DFT results

| Compound | System | Functional | Remark | Result |
|---|---|---|---|---|
| monoclinic ZrO2(-111) hydroxylated to 4.5 bridging OH/nm² | reaction O-H* + Si2Cl6 → O-Si(SiCl3)Cl2* + HCl (first ligand exchange; SiCl3 = trichlorosilyl), 1.33 nm² surface cell | r2SCAN+rVV10 | - | d_Si–O (newly formed bond, final state) 1.63 Å |
| hydroxylated MgO(111), with 13.1 bridging OH per nm² | reaction O-H* + SiH3(NiPr2) → O-SiH3* + HNiPr2 (first ligand exchange), 0.91 nm² cell | r2SCAN+rVV10 | - | d_Si–O (newly formed bond, final state) 1.60 Å |
| amorphous Si2N2O with surface concentrations [NH2] = 1.7 nm⁻², [OH] = 3.4 nm⁻² and [NH] = 3.4 nm⁻² | etch step (*NH)(*O)Si(OH)2 + H2O(g) → (*O)Si(OH)3 + *NH2 (H2O breaking the Si-N back bond; once the site has reacted with 1 H2O), initial d(Si-O) = 1.62, 1.63, 1.66 Å and d(Si-N) = 1.71 Å at the reacting Si, 1.71 Å bond broken, cell area 1.18 nm² | r2SCAN+rVV10 | its edge-sharing tetrahedra may be unusually reactive; one patch of a glass that a learned potential made; one site of one small amorphous model; the surface is metastable, as it has a lower form | bond length d_Si–O in the product for the bond formed in the reaction 1.64 Å; bond length d_N–H in the product for the bond formed in the reaction 1.01 Å |
| NH2-terminated α-cristobalite SiO2(101) at 4.9 NH2 nm⁻² | etch step (*O)3Si(OH) + H2O(g) → (*O)2Si(OH)2 + *OH (H2O breaking the Si-O back bond, with a neighbouring group of the surface as the proton's relay), 1.63 nm² supercell | r2SCAN+rVV10 | the surface is metastable, as it has a lower form | bond length d_Si–O in the product for the bond formed in the reaction 1.63 Å; bond length d_N–H in the product for the bond formed in the reaction 1.01 Å; bond length d_O–H in the product for the bond formed in the reaction 0.97 Å |